ordered CsCd$_{0.5}$Hg$_{0.5}$Sb [P-6m2]
functional: r²SCAN
mass density: 5.570 g/cc
average nearest-neighbour interatomic distance: 3.240 angstrom
lattice constant a: 4.883 angstrom
c-axis length: 11.87 angstrom
mean Cs-site bond distance (CN = 12): 4.094 angstrom

Ge5SSeTe3 [Cm], +2% biaxial strain in the (001) plane
functional: GGA-PBEsol
atomic volume: 25 A^3/atom

ZnTlAlSe$_2$STe [P1]
functional: HSE
formation energy: -0.6 eV per atom

rubidium lead bromide (RbPbBr$_3$) [Pnma]
functional: GGA-PBEsol
highest zone-center phonon frequency of the computed cell: 148.8 cm^-1

ScAlB4 [P6/mmm], 1 + 1 superlattice
functional: r²SCAN
electron-phonon resistivity at 300 K: 8 uOhm cm

SrCaN4 [C2], -1% uniaxial strain along [010]
functional: GGA-PBEsol
lowest optical phonon frequency at Γ (imaginary shown as negative): 142.3 cm^-1

AuPdCuSn [I-4m2]
functional: GGA-PBEsol
atomic volume: 16 A^3/atom

ScAlPAs [Cm]
functional: PET-OMat-S (machine-learned potential)
shear modulus (VRH average): 15.11 GPa
polycrystalline Young's modulus (Hill): 42.00 GPa
ν (Hill average): 0.390
speed of sound (longitudinal, polycrystalline): 5.291 km s⁻¹
transverse wave speed c$_T$ in a polycrystalline solid: 2.250 km s⁻¹
Debye temperature from elastic constants: 259.9 K